According to r²SCAN+U shifted to the HSE06 gap, Sr2FeWO6 (strontium iron tungsten oxide) [#2] has a refractive index at 589 nm (at 42° from c) of 2.43, a refractive index at 589 nm (at 19° from a) of 2.46 and a refractive index at 589 nm (at 49° from c) of 2.64.